{"formula": "ordered CdTe0.25S0.75", "sg": "Pm-3m", "xc": "GGA-PBE", "remark": "doubtful: it includes the strain energy of another functional's geometry", "E_mix (ref. CdTe and CdS, both Fm-3m) [meV atom⁻¹]": 75.96}